Relaxed structures from a DFT study of an ordered monolayer of the carboxylic acid C8H8O2 (R-COOH → RCOO* + H*, R = benzyl, H* on a surface anion) on bare AlN(10-10)

They can include metastable forms, forms that only their symmetry keeps from distorting, and reference structures, such as a clean host or a free molecule. Many lattices were held, and may come from another functional. Learned potentials proposed many of the starting structures, and made any amorphous part.

A slab (24 Al, 16 C, 16 H, 24 N and 4 O atoms), relaxed in rev-vdW-DF2 with the first 24 atoms held:
84
Lattice="8.2133 4.3864 0 -2.3426 4.3864 0 0 0 36" pbc="T T F"
N 0.482 2.393 1
N 3.22 3.856 1
N 5.958 5.318 1
Al 1.306 0.851 1.201
Al 4.044 2.313 1.201
Al 6.782 3.775 1.201
Al -1.162 2.178 1.763
Al 1.576 3.64 1.763
N -2.057 3.853 1.84
Al 4.313 5.102 1.763
N 0.681 5.315 1.84
N 3.419 6.777 1.84
N -0.898 1.683 3.64
N 1.839 3.146 3.64
N 4.577 4.608 3.64
Al -0.01 0.019 3.68
Al 2.728 1.481 3.68
Al 5.466 2.944 3.68
Al 0.197 2.927 4.512
Al 2.935 4.389 4.512
N -0.699 4.605 4.535
Al 5.672 5.851 4.512
N 2.039 6.067 4.535
N 4.776 7.529 4.535
Al 1.363 0.745 6.338
Al 4.108 2.208 6.348
N 0.478 2.422 6.325
N 3.206 3.882 6.347
N 5.933 5.333 6.329
Al 6.836 3.658 6.352
Al 1.563 3.663 7.237
N -2.057 3.883 7.221
Al 7.032 6.587 7.203
Al 4.302 5.13 7.267
N 0.666 5.341 7.252
N 3.392 6.802 7.255
Al 2.734 1.489 9.032
N -0.893 1.67 8.98
Al 8.154 4.361 9.041
Al 5.533 2.965 9.092
N 1.828 3.144 9.078
N 4.579 4.607 9.099
Al 0.151 2.906 9.87
N -0.69 4.589 9.893
Al 5.675 5.93 9.905
N 2.044 6.065 9.901
N 4.802 7.517 9.897
Al 2.932 4.403 9.959
H -0.809 4.863 10.88
H 1.857 6.329 10.883
O 0.098 2.269 11.598
O 3.164 3.877 11.672
O 6.272 5.665 11.667
C -0.855 1.644 12.214
H 4.692 7.755 12.444
O 1.306 4.8 12.554
C 2.306 4.08 12.669
C 4.551 7.746 13.532
H 2.599 2.237 13.616
H 4.106 5.648 13.565
C -0.636 1.419 13.681
H 0.442 1.535 13.878
C 2.688 3.304 13.912
H 3.777 3.416 14.055
H -1.12 2.281 14.181
C 4.191 6.554 14.166
C 7.064 4.526 14.287
H 0.118 4.317 14.406
C 1.962 3.549 15.216
C 0.65 4.035 15.315
C 3.988 6.516 15.547
C 6.849 4.488 15.672
H 3.708 5.58 16.036
H 3.651 2.816 16.344
H 6.972 5.404 16.259
C 4.142 7.684 16.299
C 2.631 3.206 16.403
C 0.028 4.17 16.559
H -0.994 4.552 16.61
H 3.977 7.666 17.38
C 2.014 3.345 17.646
C 0.706 3.827 17.73
H 2.558 3.066 18.552
H 0.219 3.938 18.702

A slab (24 Al, 16 C, 16 H, 24 N and 4 O atoms), relaxed in rev-vdW-DF2 with the first 24 atoms held:
84
Lattice="-7.8182 1.4622 0 -0.3952 -5.8486 0 0 0 36" pbc="T T F"
N -2.651 -4.917 1
N -7.731 -1.993 1
N -4.993 -0.531 1
Al -6.907 -3.536 1.201
Al -4.17 -2.074 1.201
Al -1.432 -0.612 1.201
Al -1.557 -3.671 1.763
N -5.19 -3.458 1.84
N -2.452 -1.996 1.84
Al -6.638 -0.746 1.763
Al -3.9 0.716 1.763
N -7.532 0.928 1.84
N -1.293 -4.165 3.64
N -6.374 -1.241 3.64
N -3.636 0.221 3.64
Al -0.405 -5.829 3.68
Al -5.485 -2.905 3.68
Al -2.747 -1.443 3.68
Al -2.936 -4.384 4.512
N -6.57 -4.168 4.535
Al -0.198 -2.921 4.512
N -3.832 -2.706 4.535
N -1.094 -1.244 4.535
Al -5.279 0.003 4.512
N -2.659 -4.891 6.328
Al -6.852 -3.644 6.344
N -7.749 -1.97 6.344
Al -1.373 -0.721 6.343
N -5.01 -0.51 6.329
Al -4.109 -2.186 6.35
Al -4.31 -5.102 7.217
Al -1.579 -3.645 7.246
N -5.22 -3.43 7.241
N -2.453 -1.966 7.234
Al -6.643 -0.733 7.245
N -7.542 0.949 7.251
Al -0.41 -5.831 9.034
N -3.631 0.222 8.998
N -1.304 -4.178 9.079
Al -5.427 -2.901 9.075
Al -2.787 -1.474 9.052
N -6.368 -1.242 9.08
Al -3.017 -4.311 9.901
N -6.56 -4.204 9.909
Al -0.207 -2.92 9.926
N -3.828 -2.696 9.9
N -1.09 -1.262 9.883
Al -5.23 -0.006 9.915
H -6.731 -3.892 10.88
H -1.173 -0.999 10.881
O -3.034 -5.063 11.627
O -7.802 -2.006 11.631
O -4.698 -0.166 11.683
C -3.549 0.087 12.199
O -0.309 -1.525 12.734
C -7.969 -1.29 12.735
H -4.674 -3.716 13.491
H -2.172 -0.679 13.619
C -3.254 -0.47 13.563
H -3.787 -1.43 13.655
H -0.918 -4.382 13.855
H -7.009 -2.718 13.963
C -7.957 -2.147 13.987
C -4.556 -4.111 14.507
C -3.66 0.445 14.705
H -6.739 0.18 14.862
C -0.307 -2.891 15.3
H -5.29 -2.301 15.446
C -4.903 -3.311 15.601
C -7.411 -0.258 15.604
H -1.729 -4.333 16.046
C -3.508 -0.031 16.016
H -3.095 -1.03 16.182
C -1.166 -3.423 16.269
C -7.568 0.366 16.843
C -4.759 -3.795 16.901
C -4.258 -5.084 17.105
H -7.018 1.285 17.056
C -1.309 -2.81 17.517
H -5.036 -3.165 17.75
C -0.605 -1.64 17.806
H -3.742 0.374 18.119
H -1.984 -3.247 18.257
H -0.723 -1.149 18.775

A slab (24 Al, 16 C, 16 H, 24 N and 4 O atoms), relaxed in rev-vdW-DF2 with the first 24 atoms held:
84
Lattice="8.2133 4.3864 0 -2.3426 4.3864 0 0 0 36" pbc="T T F"
N 0.482 2.393 1
N 3.22 3.856 1
N 5.958 5.318 1
Al 1.306 0.851 1.201
Al 4.044 2.313 1.201
Al 6.782 3.775 1.201
Al -1.162 2.178 1.763
Al 1.576 3.64 1.763
N -2.057 3.853 1.84
Al 4.313 5.102 1.763
N 0.681 5.315 1.84
N 3.419 6.777 1.84
N -0.898 1.683 3.64
N 1.839 3.146 3.64
N 4.577 4.608 3.64
Al -0.01 0.019 3.68
Al 2.728 1.481 3.68
Al 5.466 2.944 3.68
Al 0.197 2.927 4.512
Al 2.935 4.389 4.512
N -0.699 4.605 4.535
Al 5.672 5.851 4.512
N 2.039 6.067 4.535
N 4.776 7.529 4.535
Al 1.362 0.745 6.337
Al 4.109 2.208 6.348
N 0.478 2.424 6.325
N 3.207 3.883 6.347
N 5.933 5.332 6.328
Al 6.835 3.656 6.353
Al 1.563 3.666 7.236
N -2.057 3.882 7.221
N 0.665 5.342 7.248
Al 7.031 6.586 7.201
Al 4.304 5.128 7.271
N 3.392 6.799 7.258
Al 2.733 1.496 9.027
Al 8.152 4.36 9.039
N 7.32 6.055 8.977
Al 5.533 2.956 9.1
N 1.825 3.148 9.079
N 4.584 4.602 9.103
Al 0.138 2.921 9.854
N -0.695 4.605 9.886
Al 5.682 5.921 9.912
N 2.04 6.057 9.899
N 4.809 7.506 9.897
Al 2.936 4.398 9.96
H -0.811 4.886 10.873
H 1.827 6.287 10.89
O 0.034 2.379 11.597
O 3.052 4.086 11.709
O 6.318 5.587 11.658
C -0.828 1.621 12.201
H 4.611 7.713 12.347
O 2.88 2.01 12.561
C 2.701 3.23 12.655
H 4.291 5.523 13.41
C 4.688 7.632 13.438
H 0.944 3.964 13.549
C -0.491 1.316 13.633
H 0.594 1.485 13.744
C 2.01 3.892 13.836
H 2.334 4.942 13.884
C 4.488 6.388 14.046
H -0.983 2.117 14.222
C 7.357 4.359 14.217
H 4.23 2.675 14.921
C 2.154 3.235 15.183
C 4.591 6.243 15.43
C 3.375 2.688 15.604
C 7.463 4.21 15.61
H 0.129 3.702 15.781
H 4.44 5.264 15.894
C 1.081 3.253 16.085
H 7.73 5.077 16.223
C 4.907 7.357 16.213
C 3.514 2.162 16.889
H 2.128 6.115 17.193
H 4.992 7.26 17.299
C 1.219 2.73 17.373
C 2.436 2.178 17.777
H 0.37 2.761 18.062
H 2.546 1.76 18.781

A slab (16 Al, 8 C, 8 H, 16 N and 2 O atoms), relaxed in rev-vdW-DF2 with the first 16 atoms held:
50
Lattice="5.4756 2.9243 0 -2.3426 4.3864 0 0 0 36" pbc="T T F"
N 0.482 2.393 1
N 3.22 3.856 1
Al 1.306 0.851 1.201
Al 4.044 2.313 1.201
Al -1.162 2.178 1.763
Al 1.576 3.64 1.763
N -2.057 3.853 1.84
N 0.681 5.315 1.84
N -0.898 1.683 3.64
N 1.839 3.146 3.64
Al -0.01 0.019 3.68
Al 2.728 1.481 3.68
Al 0.197 2.927 4.512
Al 2.935 4.389 4.512
N -0.699 4.605 4.535
N 2.039 6.067 4.535
Al 4.096 2.204 6.343
N 0.48 2.421 6.336
N 3.195 3.875 6.33
Al 1.371 0.739 6.352
Al -1.177 2.204 7.204
N 3.395 6.796 7.224
Al 1.562 3.666 7.259
N 0.675 5.35 7.257
Al 0.046 0.032 9.038
N 4.578 4.595 8.99
Al 2.68 1.436 9.086
N 1.847 3.145 9.118
Al 0.124 2.976 9.886
Al 2.969 4.417 9.883
N -0.706 4.583 9.896
N 2.048 6.056 9.908
H 1.896 6.341 10.886
O 0.028 2.341 11.652
O 3.515 4.172 11.656
C -0.873 1.659 12.226
H -0.838 4.703 12.377
H 1.443 4.43 13.277
C -0.623 5.036 13.4
C 4.768 4.242 13.687
H 4.218 3.302 13.875
C 0.679 4.915 13.892
C 0.717 1.241 14.183
H 4.216 5.027 14.242
C 0.996 5.395 15.166
C 1.046 1.727 15.454
H 2.013 5.294 15.556
C 2.349 1.614 15.944
H 0.277 2.214 16.062
H 2.591 2.004 16.936

A slab (16 Al, 8 C, 8 H, 16 N and 2 O atoms), relaxed in rev-vdW-DF2 with the first 16 atoms held:
50
Lattice="-5.0804 2.9243 0 -0.3952 -5.8486 0 0 0 36" pbc="T T F"
N -4.994 -0.531 1
N -2.256 0.931 1
Al -4.17 -2.074 1.201
Al -1.432 -0.612 1.201
Al -1.557 -3.671 1.763
N -2.452 -1.996 1.84
Al -3.9 0.716 1.763
N -4.794 2.39 1.84
N -1.293 -4.165 3.64
N -3.636 0.221 3.64
Al -0.405 -5.829 3.68
Al -2.747 -1.443 3.68
Al -2.936 -4.384 4.512
Al -0.198 -2.921 4.512
N -3.832 -2.706 4.535
N -1.094 -1.244 4.535
Al -1.377 -0.718 6.344
N -5.009 -0.513 6.335
N -2.267 0.961 6.33
Al -4.106 -2.187 6.352
N -2.45 -1.974 7.236
Al -3.917 0.75 7.213
N -4.824 2.423 7.244
Al -1.57 -3.653 7.251
Al -2.776 -1.479 9.048
N -3.621 0.219 8.995
N -1.303 -4.173 9.112
Al -5.437 -2.895 9.074
Al -3.021 -4.305 9.885
N -3.834 -2.687 9.908
N -1.078 -1.279 9.894
Al -5.23 -0.007 9.889
H -1.227 -0.985 10.871
O -4.747 -0.084 11.68
O -2.677 0.851 11.654
C -3.69 0.349 12.26
H -2.848 -2.092 12.519
H -1.625 -3.958 13.568
C -2.57 -2.024 13.579
C -3.666 0.278 13.76
H -4.709 0.23 14.104
H -3.239 1.217 14.141
C -1.909 -3.099 14.182
C -2.901 -0.893 14.336
C -1.598 -3.071 15.544
C -2.563 -0.86 15.698
H -1.082 -3.918 16.005
C -1.925 -1.943 16.302
H -2.812 0.027 16.288
H -1.678 -1.904 17.365

A slab (16 Al, 8 C, 8 H, 16 N and 2 O atoms), relaxed in rev-vdW-DF2 with the first 16 atoms held:
50
Lattice="5.4756 2.9243 0 -2.3426 4.3864 0 0 0 36" pbc="T T F"
N 0.482 2.393 1
N 3.22 3.856 1
Al 1.306 0.851 1.201
Al 4.044 2.313 1.201
Al -1.162 2.178 1.763
Al 1.576 3.64 1.763
N -2.057 3.853 1.84
N 0.681 5.315 1.84
N -0.898 1.683 3.64
N 1.839 3.146 3.64
Al -0.01 0.019 3.68
Al 2.728 1.481 3.68
Al 0.197 2.927 4.512
Al 2.935 4.389 4.512
N -0.699 4.605 4.535
N 2.039 6.067 4.535
Al 1.366 0.746 6.345
N 0.478 2.425 6.333
N 3.197 3.871 6.332
Al 4.1 2.196 6.35
N -2.062 3.881 7.224
Al 4.296 5.127 7.204
Al 1.565 3.667 7.259
N 0.656 5.339 7.258
Al 5.416 2.9 9.039
N 4.578 4.595 8.989
Al 2.795 1.497 9.087
N 1.843 3.143 9.118
Al 0.154 2.918 9.852
Al 2.937 4.478 9.911
N -0.699 4.59 9.89
N 2.058 6.058 9.909
H -0.849 4.839 10.878
O 0.062 2.358 11.618
O 3.548 4.195 11.692
C -0.844 1.671 12.225
H 1.967 1.798 12.603
C 1.948 1.202 13.516
H 1.738 5.315 13.479
C -0.633 1.389 13.69
H 4.073 3.594 14.009
C 0.817 5.124 14.038
C 0.735 0.928 14.166
H -0.868 2.349 14.196
C 0.848 4.419 15.242
C -1.564 4.6 15.375
H 1.795 4.053 15.647
H 5.319 2.912 15.897
C -0.351 4.17 15.917
H -0.345 3.616 16.859

A slab (40 Al, 16 C, 16 H, 40 N and 4 O atoms), relaxed in rev-vdW-DF2 with the first 40 atoms held:
116
Lattice="-1.9475 10.235 0 -7.8182 1.4622 0 0 0 36" pbc="T T F"
N -2.256 0.931 1
N -7.336 3.856 1
N -4.598 5.318 1
N -1.861 6.78 1
N -6.941 9.704 1
Al -6.512 2.313 1.201
Al -3.774 3.775 1.201
Al -1.037 5.237 1.201
Al -6.117 8.161 1.201
Al -3.379 9.623 1.201
Al -1.162 2.178 1.763
N -4.794 2.39 1.84
N -2.057 3.852 1.84
Al -6.243 5.102 1.763
Al -3.505 6.564 1.763
N -7.137 6.777 1.84
N -4.399 8.239 1.84
Al -8.585 9.489 1.763
Al -5.847 10.951 1.763
N -9.48 11.163 1.84
N -0.898 1.683 3.64
N -5.979 4.608 3.64
N -3.241 6.07 3.64
N -8.321 8.994 3.64
N -5.583 10.456 3.64
Al -0.01 0.019 3.68
Al -5.09 2.944 3.68
Al -2.352 4.406 3.68
Al -7.433 7.33 3.68
Al -4.695 8.792 3.68
Al -2.541 1.465 4.512
N -6.175 1.681 4.535
N -3.437 3.143 4.535
Al -7.621 4.389 4.512
Al -4.884 5.851 4.512
N -8.517 6.067 4.535
Al -2.146 7.314 4.512
N -5.78 7.529 4.535
N -3.042 8.991 4.535
Al -7.226 10.238 4.512
N -2.269 0.951 6.325
Al -3.726 3.671 6.341
N -7.334 3.879 6.332
N -4.627 5.342 6.329
N -1.874 6.798 6.329
Al -3.319 9.513 6.342
Al -6.445 2.197 6.354
Al -8.791 6.584 6.353
Al -6.06 8.045 6.357
N -6.951 9.733 6.354
Al -3.901 0.752 7.237
Al -1.17 2.205 7.2
N -2.085 3.865 7.219
Al -3.531 6.591 7.206
N -7.157 6.813 7.25
N -4.407 8.278 7.241
Al -8.603 9.495 7.237
N -9.495 11.171 7.233
N -4.798 2.426 7.26
Al -6.262 5.139 7.26
Al -7.767 1.48 9.044
N -0.877 1.67 8.985
Al -2.309 4.415 9.026
N -3.265 6.048 8.99
Al -5.132 2.918 9.09
N -5.976 4.608 9.108
Al -7.415 7.29 9.136
Al -4.732 8.738 9.068
N -8.337 8.974 9.094
N -5.544 10.458 9.098
Al -7.273 10.326 9.778
Al -2.477 1.492 9.879
N -6.167 1.656 9.901
N -3.415 3.112 9.909
Al -7.694 4.47 9.867
Al -4.922 5.958 9.881
N -8.547 6.066 9.892
Al -2.185 7.25 9.886
N -5.783 7.545 9.931
N -3.018 8.953 9.891
H -3.578 3.426 10.876
H -3.18 9.23 10.87
O -1.835 1.17 11.625
O -7.714 3.808 11.622
O -4.326 5.501 11.628
O -2.42 6.728 11.671
C -0.726 1.558 12.162
C -3.285 5.96 12.213
H -0.912 4.628 12.304
H -7.796 8.747 12.603
H -5.587 9.897 12.629
C -7.739 9.817 12.814
C -6.499 10.463 12.835
H -6.44 5.821 13.149
H -2.049 8.567 13.092
C -8.902 10.54 13.103
C -4.487 1.593 13.15
H -3.518 2.096 13.185
C -8.509 6.378 13.34
C -6.898 1.671 13.378
C -5.652 2.31 13.404
C -0.36 1.006 13.525
H -5.607 3.384 13.603
C -3.104 5.596 13.671
H -3.66 4.658 13.846
C -7.2 6.247 13.81
H -1.184 0.386 13.906
H -8.028 3.329 14.199
C -1.677 5.489 14.154
H -3.645 6.373 14.246
C -6.866 6.684 15.095
C -1.333 5.933 15.436
H -5.842 6.584 15.465
C -7.845 7.262 15.907
H -2.094 6.396 16.072
H -7.589 7.618 16.907

A slab (40 Al, 16 C, 16 H, 40 N and 4 O atoms), relaxed in rev-vdW-DF2 with the first 40 atoms held:
116
Lattice="-13.2937 -1.4621 0 -0.3952 -5.8486 0 0 0 36" pbc="T T F"
N -5.389 -6.379 1
N -13.207 -4.917 1
N -2.651 -4.917 1
N -10.469 -3.455 1
N -7.731 -1.993 1
Al -12.383 -6.46 1.201
Al -9.645 -4.998 1.201
Al -6.907 -3.536 1.201
Al -4.17 -2.074 1.201
Al -1.432 -0.612 1.201
N -10.665 -6.383 1.84
Al -4.295 -5.133 1.763
N -7.927 -4.92 1.84
Al -12.113 -3.671 1.763
Al -1.557 -3.671 1.763
N -5.19 -3.458 1.84
Al -9.376 -2.209 1.763
N -13.008 -1.996 1.84
N -2.452 -1.996 1.84
Al -6.638 -0.747 1.763
N -4.031 -5.627 3.64
N -11.849 -4.165 3.64
N -1.293 -4.165 3.64
N -9.112 -2.703 3.64
N -6.374 -1.241 3.64
Al -10.961 -5.829 3.68
Al -0.405 -5.829 3.68
Al -8.223 -4.367 3.68
Al -5.485 -2.905 3.68
Al -2.747 -1.443 3.68
N -12.045 -7.092 4.535
Al -5.674 -5.846 4.512
N -9.308 -5.63 4.535
Al -2.936 -4.384 4.512
N -6.57 -4.168 4.535
Al -10.754 -2.921 4.512
Al -0.198 -2.921 4.512
N -3.832 -2.706 4.535
Al -8.017 -1.459 4.512
N -1.094 -1.244 4.535
Al -12.321 -6.58 6.342
N -5.401 -6.348 6.331
N -13.221 -4.904 6.326
N -2.672 -4.907 6.329
Al -4.12 -2.177 6.345
N -7.739 -1.958 6.332
Al -1.376 -0.729 6.346
Al -9.575 -5.11 6.358
Al -6.843 -3.641 6.357
N -10.48 -3.433 6.352
Al -7.052 -6.539 7.23
N -10.686 -6.366 7.241
Al -12.134 -3.664 7.223
Al -1.584 -3.649 7.2
N -5.186 -3.43 7.242
Al -9.365 -2.184 7.243
N -13.008 -1.986 7.229
N -2.477 -1.973 7.239
Al -4.315 -5.112 7.25
N -7.948 -4.864 7.251
N -1.297 -4.202 8.981
N -6.364 -1.231 9.008
Al -0.05 -0.044 9.034
Al -10.888 -5.838 9.057
N -4.032 -5.649 9.1
Al -8.183 -4.369 9.144
N -11.875 -4.206 9.081
Al -5.533 -2.932 9.057
N -9.082 -2.665 9.108
Al -2.701 -1.443 9.067
Al -10.749 -2.941 9.804
Al -0.301 -2.882 9.845
Al -5.747 -5.768 9.889
N -9.325 -5.583 9.93
Al -2.91 -4.398 9.883
N -6.545 -4.157 9.927
N -3.81 -2.75 9.893
N -11.63 -1.296 9.882
Al -8.008 -1.309 9.912
N -1.088 -1.261 9.906
H -12.176 -6.837 10.852
H -3.942 -2.43 10.863
O -0.291 -3.741 11.551
O -5.279 -0.728 11.61
O -2.38 -4.607 11.68
O -7.359 -1.632 11.654
H -11.243 -4.442 12.044
C -1.198 -4.435 12.128
C -6.189 -1.463 12.129
C -11.228 -3.414 12.419
H -9.063 -3.296 12.385
H -13.388 -3.219 12.531
C -9.995 -2.784 12.641
C -12.426 -2.753 12.74
H -5.603 -3.273 12.987
C -9.973 -1.502 13.209
C -12.405 -1.464 13.273
C -0.81 -5.099 13.441
C -5.849 -2.262 13.371
H -9.019 -1 13.375
C -11.561 -6.707 13.533
H -1.629 -5.762 13.75
H -3.404 -3.37 13.883
H -11.534 -5.707 13.974
H -6.777 -2.379 13.956
H -0.699 -4.3 14.195
C -4.734 -1.706 14.215
C -3.536 -2.409 14.389
H -6.22 -5.76 14.726
C -5.29 -6.322 14.863
C -2.528 -1.898 15.212
H -1.599 -2.457 15.352
C -4.285 -5.807 15.68
C -2.703 -0.675 15.862
H -4.426 -4.845 16.179
H -1.918 -0.279 16.511

A slab (40 Al, 16 C, 16 H, 40 N and 4 O atoms), relaxed in rev-vdW-DF2 with the first 40 atoms held:
116
Lattice="-1.9475 10.235 0 -7.8182 1.4622 0 0 0 36" pbc="T T F"
N -2.256 0.931 1
N -7.336 3.856 1
N -4.598 5.318 1
N -1.861 6.78 1
N -6.941 9.704 1
Al -6.512 2.313 1.201
Al -3.774 3.775 1.201
Al -1.037 5.237 1.201
Al -6.117 8.161 1.201
Al -3.379 9.623 1.201
Al -1.162 2.178 1.763
N -4.794 2.39 1.84
N -2.057 3.852 1.84
Al -6.243 5.102 1.763
Al -3.505 6.564 1.763
N -7.137 6.777 1.84
N -4.399 8.239 1.84
Al -8.585 9.489 1.763
Al -5.847 10.951 1.763
N -9.48 11.163 1.84
N -0.898 1.683 3.64
N -5.979 4.608 3.64
N -3.241 6.07 3.64
N -8.321 8.994 3.64
N -5.583 10.456 3.64
Al -0.01 0.019 3.68
Al -5.09 2.944 3.68
Al -2.352 4.406 3.68
Al -7.433 7.33 3.68
Al -4.695 8.792 3.68
Al -2.541 1.465 4.512
N -6.175 1.681 4.535
N -3.437 3.143 4.535
Al -7.621 4.389 4.512
Al -4.884 5.851 4.512
N -8.517 6.067 4.535
Al -2.146 7.314 4.512
N -5.78 7.529 4.535
N -3.042 8.991 4.535
Al -7.226 10.238 4.512
N -2.272 0.946 6.327
Al -3.717 3.671 6.341
N -7.336 3.883 6.33
N -4.619 5.342 6.327
N -1.868 6.8 6.332
Al -6.066 8.054 6.348
Al -6.449 2.197 6.354
Al -8.791 6.583 6.352
Al -3.319 9.507 6.351
N -6.958 9.734 6.354
Al -3.905 0.75 7.237
Al -1.17 2.198 7.207
N -4.793 2.428 7.248
N -2.077 3.868 7.225
Al -6.255 5.13 7.244
Al -3.522 6.592 7.209
N -4.432 8.263 7.242
Al -8.614 9.515 7.243
N -9.493 11.184 7.225
N -7.144 6.812 7.258
N -0.888 1.675 8.984
Al -2.288 4.403 9.045
N -3.237 6.05 8.994
Al -5.122 2.914 9.07
N -5.962 4.612 9.091
Al -7.48 7.278 9.089
Al -4.635 8.8 9.066
N -8.327 8.971 9.11
Al -1.953 10.222 9.085
N -5.57 10.453 9.107
Al -7.31 10.376 9.752
Al -2.466 1.461 9.909
N -6.187 1.696 9.881
N -3.414 3.104 9.908
Al -7.676 4.431 9.868
Al -4.854 5.872 9.867
N -8.515 6.037 9.905
Al -2.233 7.37 9.888
N -5.771 7.512 9.921
N -3.041 8.985 9.893
H -3.585 3.385 10.884
H -5.907 7.79 10.904
O -7.657 3.779 11.619
O -4.346 5.568 11.642
O -2.359 6.661 11.648
O -1.856 1.285 11.673
C -0.711 1.578 12.175
C -3.249 5.953 12.204
H -0.867 4.497 12.378
H -7.799 8.776 12.458
C -7.724 9.835 12.719
H -5.552 9.897 12.671
H -2.048 8.623 12.843
C -6.476 10.454 12.856
C -8.893 10.56 12.98
H -6.369 5.841 13.214
C -4.464 1.558 13.262
C -6.884 1.662 13.369
H -3.491 2.039 13.379
C -8.451 6.365 13.37
C -0.344 0.996 13.525
C -5.632 2.274 13.511
C -3.056 5.531 13.646
H -5.583 3.326 13.806
H -3.523 4.537 13.757
C -7.132 6.332 13.826
H -1.171 0.37 13.887
C -1.629 5.53 14.132
H -8.014 3.302 14.221
H -3.675 6.218 14.255
C -6.794 6.934 15.042
C -1.281 6.134 15.344
H -5.762 6.915 15.401
C -7.779 7.571 15.798
H -2.049 6.64 15.938
H -7.52 8.054 16.743
